DFT results

Within LAK on r²SCAN geometries, an O atom (bonded to 3 In; 3.56 Å from the defect) at an O vacancy (charge +2; the missing O was bonded to 1 In, 1 Ga and 2 Zn; nearest metals In at 2.3 Å, Zn at 2.4 Å, Zn at 2.5 Å, Ga at 2.8 Å and Zn at 3.4 Å) in amorphous InGaZnO4 with a low mass density of 5.24 g cm⁻³ (remark: such values missed their lab check; a learned potential made the glass) is found to have an oxygen-17 quadrupolar coupling C_Q of 6.07 MHz.